Task: estimate the DFT-LDA result for Zr3NbN4 (Pm-3m) (lattice fixed to that of Ti3NbN4).
Answer: density of states within about 0.2 eV of the Fermi level 0.320 states/eV per atom

Q: What does LAK give for NaI (Fm-3m)?
A: The calculated band gap is 4.5 eV.
Experimentally, it has a band gap of 5.9 eV (300 K, Tl-activated scintillator).